DFT results

Crystal  Symmetry  Method  D_calc [g/cm3]  Decomposition energy ΔEd (compound minus competing phases) [meV atom⁻¹]  measured
orthorhombic arsenic trioxide  Fdd2  r2SCAN+D4  3.98  49  As2O3 (arsenolite, Fd-3m): density 3.87 g/cm³ (298 K, X-ray density)